Calculated properties

According to DFT (r2SCAN), AlAs [F-43m] (on the lattice of AlP) has a mean electron mass of 0.29 electron masses. As measured, unstrained AlAs (zinc blende, F-43m) has an electron mass of 0.71 m_e (density-of-states).
At the mBJ level, Li₂AlInTe₄ [I4̄] shows a mean electron mass of 0.62 electron masses.